## LiPtH in P4/mmm, No. 123
r²SCAN results
electrical resistivity due to phonon scattering at room temperature along the least resistive direction: 1.78 uOhm cm
ρ_max/ρ_min over crystal directions: 1.92
Ziman resistivity ρ_e-ph at T = 77 K (r²SCAN): 0.36 uOhm cm
temperature coefficient of the phonon-limited resistivity at room temperature in r2SCAN: 0.528 % per K
Drude mean free time of electrons at room temperature from the r2SCAN functional: 23.7 fs
ħω_p (r²SCAN): 8.88 eV

## Zr2SiAs3 in P-4m2, No. 115
PBEsol results
electrical resistivity due to phonon scattering at room temperature along the least resistive direction: 19.30 uOhm cm
ρ_max/ρ_min over crystal directions: 5.56
Ziman resistivity ρ_e-ph at T = 77 K: 3.44 uOhm cm
temperature coefficient of the phonon-limited resistivity at room temperature: 0.38 % per K
electron mean free time in the Drude model at room temperature: 13.5 fs
unscreened plasma energy ħω_p calculated with the PBEsol functional: 3.70 eV

## Ba3Rh4Ge4 in I-43m, No. 217
PBEsol results
electrical resistivity due to phonon scattering at room temperature along the least resistive direction: 78.80 uOhm cm
ρ_max/ρ_min over crystal directions: 1.00
Ziman resistivity ρ_e-ph at T = 77 K: 14.47 uOhm cm
temperature coefficient of the phonon-limited resistivity at room temperature: 0.35 % per K
electron mean free time in the Drude model at room temperature: 10.2 fs
unscreened plasma energy ħω_p calculated with the PBEsol functional: 2.47 eV

## CaPdAl in Cmcm, No. 63
r²SCAN results
electrical resistivity due to phonon scattering at room temperature along the least resistive direction: 8.07 uOhm cm
ρ_max/ρ_min over crystal directions: 5.49
Ziman resistivity ρ_e-ph at T = 77 K (r²SCAN): 2.44 uOhm cm
temperature coefficient of the phonon-limited resistivity at room temperature in r2SCAN: 0.36 % per K
Drude mean free time of electrons at room temperature from the r2SCAN functional: 12.3 fs
ħω_p (r²SCAN): 5.12 eV

## LaRhN in P4/mmm, No. 123
PBEsol results
electrical resistivity due to phonon scattering at room temperature along the least resistive direction: 4.08 uOhm cm
ρ_max/ρ_min over crystal directions: 10.75
line resistivity at 8 nm linewidth and 300 K (square cross-section): 5.3 uOhm cm

## BaPdBi in P-6m2, No. 187
r²SCAN results
electrical resistivity due to phonon scattering at room temperature along the least resistive direction: 31.47 uOhm cm

## Y2Al2I in P6_3/mmc, No. 194
r²SCAN results
electrical resistivity due to phonon scattering at room temperature along the least resistive direction: 19.41 uOhm cm
ρ_max/ρ_min over crystal directions: 12.71
Ziman resistivity ρ_e-ph at T = 77 K (r²SCAN): 4.74 uOhm cm
temperature coefficient of the phonon-limited resistivity at room temperature in r2SCAN: 0.36 % per K
Drude mean free time of electrons at room temperature from the r2SCAN functional: 17.4 fs
ħω_p (r²SCAN): 3.17 eV

## Re2O5 (dirhenium pentoxide) in Cmmm, No. 65
PBEsol results
electrical resistivity due to phonon scattering at room temperature along the least resistive direction: 2.94 uOhm cm
ρ_max/ρ_min over crystal directions: 82.17
Ziman resistivity ρ_e-ph at T = 77 K: 0.53 uOhm cm
temperature coefficient of the phonon-limited resistivity at room temperature: 0.515 % per K
electron mean free time in the Drude model at room temperature: 26.9 fs
unscreened plasma energy ħω_p calculated with the PBEsol functional: 4.85 eV

## CaHg2 in P6/mmm, No. 191
r²SCAN results
electrical resistivity due to phonon scattering at room temperature along the least resistive direction: 18.11 uOhm cm
ρ_max/ρ_min over crystal directions: 1.60
Ziman resistivity ρ_e-ph at T = 77 K (r²SCAN): 5.61 uOhm cm
temperature coefficient of the phonon-limited resistivity at room temperature in r2SCAN: 0.34 % per K
Drude mean free time of electrons at room temperature from the r2SCAN functional: 7.4 fs
ħω_p (r²SCAN): 5.23 eV

## NaPtH3 in Pm-3m
PBEsol results
electrical resistivity due to phonon scattering at room temperature along the least resistive direction: 1.38 uOhm cm
ρ_max/ρ_min over crystal directions: 1.00
Ziman resistivity ρ_e-ph at T = 77 K: 0.05 uOhm cm
temperature coefficient of the phonon-limited resistivity at room temperature: 0.90 % per K
electron mean free time in the Drude model at room temperature: 59.9 fs
unscreened plasma energy ħω_p calculated with the PBEsol functional: 7.69 eV

## CuAl2-type Zr2Rh
PBEsol results
electrical resistivity due to phonon scattering at room temperature along the least resistive direction: 111.94 uOhm cm
ρ_max/ρ_min over crystal directions: 1.15
Ziman resistivity ρ_e-ph at T = 77 K: 24.37 uOhm cm
temperature coefficient of the phonon-limited resistivity at room temperature: 0.35 % per K
electron mean free time in the Drude model at room temperature: 2.8 fs
unscreened plasma energy ħω_p calculated with the PBEsol functional: 3.77 eV

## LaRh2B2 in I4/mmm, No. 139
PBEsol results
electrical resistivity due to phonon scattering at room temperature along the least resistive direction: 12.45 uOhm cm
ρ_max/ρ_min over crystal directions: 1.97
line resistivity at 8 nm linewidth and 300 K (square cross-section): 22.0 uOhm cm

## NaHf3P4 in R-3m
PBEsol results
electrical resistivity due to phonon scattering at room temperature along the least resistive direction: 52.42 uOhm cm
ρ_max/ρ_min over crystal directions: 10.90
Ziman resistivity ρ_e-ph at T = 77 K: 11.83 uOhm cm
temperature coefficient of the phonon-limited resistivity at room temperature: 0.37 % per K
electron mean free time in the Drude model at room temperature: 8.5 fs
unscreened plasma energy ħω_p calculated with the PBEsol functional: 2.77 eV

## CaYNiH5 in I4mm, No. 107
PBEsol results
electrical resistivity due to phonon scattering at room temperature along the least resistive direction: 7.12 uOhm cm
ρ_max/ρ_min over crystal directions: 96.86
Ziman resistivity ρ_e-ph at T = 77 K: 0.97 uOhm cm
temperature coefficient of the phonon-limited resistivity at room temperature: 0.56 % per K
electron mean free time in the Drude model at room temperature: 47.2 fs
unscreened plasma energy ħω_p calculated with the PBEsol functional: 3.12 eV

## LiSn in I213
PBEsol results
electrical resistivity due to phonon scattering at room temperature along the least resistive direction: 20.28 uOhm cm
ρ_max/ρ_min over crystal directions: 1.00
Ziman resistivity ρ_e-ph at T = 77 K: 4.13 uOhm cm
temperature coefficient of the phonon-limited resistivity at room temperature: 0.35 % per K
electron mean free time in the Drude model at room temperature: 5.8 fs
unscreened plasma energy ħω_p calculated with the PBEsol functional: 6.47 eV

## Nb3Re in P4/mmm, No. 123
PBEsol results
electrical resistivity due to phonon scattering at room temperature along the least resistive direction: 5.14 uOhm cm
ρ_max/ρ_min over crystal directions: 1.16
Ziman resistivity ρ_e-ph at T = 77 K: 0.66 uOhm cm
temperature coefficient of the phonon-limited resistivity at room temperature: 0.38 % per K
electron mean free time in the Drude model at room temperature: 16.0 fs
unscreened plasma energy ħω_p calculated with the PBEsol functional: 7.52 eV

## HfFeRu2 in Fm-3m, No. 225
PBEsol results
electrical resistivity due to phonon scattering at room temperature along the least resistive direction: 15.48 uOhm cm
average current spin polarisation with electron–phonon scattering alone: -49 %
abs(mean current spin polarization), e–ph scattering only: 49 %
maximum current spin polarization in any direction (electron–phonon scattering only): 49 %

## LuNbB4 in P6/mmm
r²SCAN results
electrical resistivity due to phonon scattering at room temperature along the least resistive direction: 7.26 uOhm cm
ρ_max/ρ_min over crystal directions: 1.96
Ziman resistivity ρ_e-ph at T = 77 K (r²SCAN): 0.54 uOhm cm
temperature coefficient of the phonon-limited resistivity at room temperature in r2SCAN: 0.513 % per K
Drude mean free time of electrons at room temperature from the r2SCAN functional: 27.5 fs
ħω_p (r²SCAN): 4.53 eV

## LaAu in Pnma
PBEsol results
electrical resistivity due to phonon scattering at room temperature along the least resistive direction: 58.20 uOhm cm
ρ_max/ρ_min over crystal directions: 1.36
Ziman resistivity ρ_e-ph at T = 77 K: 14.24 uOhm cm
temperature coefficient of the phonon-limited resistivity at room temperature: 0.34 % per K
electron mean free time in the Drude model at room temperature: 10.7 fs
unscreened plasma energy ħω_p calculated with the PBEsol functional: 2.64 eV

## TiTaOs2 in Fm-3m, No. 225
PBEsol results
electrical resistivity due to phonon scattering at room temperature along the least resistive direction: 42.61 uOhm cm
ρ_max/ρ_min over crystal directions: 1.00
Ziman resistivity ρ_e-ph at T = 77 K: 6.46 uOhm cm
temperature coefficient of the phonon-limited resistivity at room temperature: 0.36 % per K
electron mean free time in the Drude model at room temperature: 4.9 fs
unscreened plasma energy ħω_p calculated with the PBEsol functional: 4.83 eV

## hafnium indium carbide MAX phase
PBEsol results
electrical resistivity due to phonon scattering at room temperature along the least resistive direction: 8.99 uOhm cm
ρ_max/ρ_min over crystal directions: 4.92
Ziman resistivity ρ_e-ph at T = 77 K: 1.90 uOhm cm
temperature coefficient of the phonon-limited resistivity at room temperature: 0.38 % per K
electron mean free time in the Drude model at room temperature: 24.2 fs
unscreened plasma energy ħω_p calculated with the PBEsol functional: 4.06 eV

## Rh2FeGa in Fm-3m, No. 225
PBEsol results
electrical resistivity due to phonon scattering at room temperature along the least resistive direction: 6.85 uOhm cm
average current spin polarisation with electron–phonon scattering alone: 97 %
abs(mean current spin polarization), e–ph scattering only: 97 %
maximum current spin polarization in any direction (electron–phonon scattering only): 97 %

## NaSc3Bi2Te2 in R-3m, No. 166
PBEsol results
electrical resistivity due to phonon scattering at room temperature along the least resistive direction: 31.87 uOhm cm
ρ_max/ρ_min over crystal directions: 5.72
Ziman resistivity ρ_e-ph at T = 77 K: 7.04 uOhm cm
temperature coefficient of the phonon-limited resistivity at room temperature: 0.36 % per K
electron mean free time in the Drude model at room temperature: 26.8 fs
unscreened plasma energy ħω_p calculated with the PBEsol functional: 2.04 eV

## Hf2GeTeSe in R3m, No. 160
r²SCAN results
electrical resistivity due to phonon scattering at room temperature along the least resistive direction: 20.05 uOhm cm
ρ_max/ρ_min over crystal directions: 5.69
Ziman resistivity ρ_e-ph at T = 77 K (r²SCAN): 4.53 uOhm cm
temperature coefficient of the phonon-limited resistivity at room temperature in r2SCAN: 0.359 % per K
Drude mean free time of electrons at room temperature from the r2SCAN functional: 15.9 fs
ħω_p (r²SCAN): 3.34 eV

## CaSn in Cmcm, No. 63
r²SCAN results
electrical resistivity due to phonon scattering at room temperature along the least resistive direction: 32.59 uOhm cm
ρ_max/ρ_min over crystal directions: 2.04
Ziman resistivity ρ_e-ph at T = 77 K (r²SCAN): 7.33 uOhm cm
temperature coefficient of the phonon-limited resistivity at room temperature in r2SCAN: 0.35 % per K
Drude mean free time of electrons at room temperature from the r2SCAN functional: 14.8 fs
ħω_p (r²SCAN): 2.90 eV

## Mg2PdPt in I4/mmm, No. 139
PBEsol results
electrical resistivity due to phonon scattering at room temperature along the least resistive direction: 2.33 uOhm cm
ρ_max/ρ_min over crystal directions: 1.48
Ziman resistivity ρ_e-ph at T = 77 K: 0.54 uOhm cm
temperature coefficient of the phonon-limited resistivity at room temperature: 0.36 % per K
electron mean free time in the Drude model at room temperature: 36.2 fs
unscreened plasma energy ħω_p calculated with the PBEsol functional: 6.74 eV

## SrGa2 (strontium digallide) in P6/mmm, No. 191
r²SCAN results
electrical resistivity due to phonon scattering at room temperature along the least resistive direction: 22.14 uOhm cm
ρ_max/ρ_min over crystal directions: 2.44
Ziman resistivity ρ_e-ph at T = 77 K (r²SCAN): 4.95 uOhm cm
temperature coefficient of the phonon-limited resistivity at room temperature in r2SCAN: 0.35 % per K
Drude mean free time of electrons at room temperature from the r2SCAN functional: 11.8 fs
ħω_p (r²SCAN): 3.89 eV

## RbAuCd4As2 in R-3m, No. 166
PBEsol results
electrical resistivity due to phonon scattering at room temperature along the least resistive direction: 9.98 uOhm cm
ρ_max/ρ_min over crystal directions: 50.64
line resistivity at 8 nm linewidth and 300 K (square cross-section): 27.0 uOhm cm

## LiNi2Si in Fm-3m, No. 225
PBEsol results
electrical resistivity due to phonon scattering at room temperature along the least resistive direction: 6.03 uOhm cm
ρ_max/ρ_min over crystal directions: 1.00
Ziman resistivity ρ_e-ph at T = 77 K: 0.78 uOhm cm
temperature coefficient of the phonon-limited resistivity at room temperature: 0.38 % per K
electron mean free time in the Drude model at room temperature: 16.7 fs
unscreened plasma energy ħω_p calculated with the PBEsol functional: 6.96 eV

## Li2PtGa in F-43m, No. 216
PBEsol results
electrical resistivity due to phonon scattering at room temperature along the least resistive direction: 8.46 uOhm cm
ρ_max/ρ_min over crystal directions: 1.00
line resistivity at 8 nm linewidth and 300 K (square cross-section): 21.0 uOhm cm

## NaPdH2 in P4/mmm, No. 123
r²SCAN results
electrical resistivity due to phonon scattering at room temperature along the least resistive direction: 2.80 uOhm cm
ρ_max/ρ_min over crystal directions: 4.94
Ziman resistivity ρ_e-ph at T = 77 K (r²SCAN): 0.27 uOhm cm
temperature coefficient of the phonon-limited resistivity at room temperature in r2SCAN: 0.65 % per K
Drude mean free time of electrons at room temperature from the r2SCAN functional: 36.6 fs
ħω_p (r²SCAN): 5.92 eV

## TaSiAs in P4/nmm, No. 129
PBEsol results
electrical resistivity due to phonon scattering at room temperature along the least resistive direction: 34.33 uOhm cm
ρ_max/ρ_min over crystal directions: 1.16
Ziman resistivity ρ_e-ph at T = 77 K: 5.20 uOhm cm
temperature coefficient of the phonon-limited resistivity at room temperature: 0.38 % per K
electron mean free time in the Drude model at room temperature: 17.7 fs
unscreened plasma energy ħω_p calculated with the PBEsol functional: 2.71 eV